compound & space group & method & remark & top zone-centre optical mode [1/cm] \\
\hline
RbCdInCl6 & P312 & PBEsol & without LO-TO splitting & 262 \\
ordered CsLiCdTe1.5Se0.5 & C2 & r2SCAN+D3(BJ)-ATM & without LO-TO splitting & 310 \\